Computed values

Crystal, Case, Theory, Remark, "ε(0/-1) − E_VBM, a-ZrO2 [eV]"
O-deficient site (V_O) with added N close to the a-ZrO2/a-Al2O3 interface, 0.1 Å from interface 1 on the amorphous Al2O3 side, r2SCAN, one site in one model; a metastable level in HSE06; includes a wider rearrangement of the stack; the same calculation in HSE06 missed its lab check, 1.38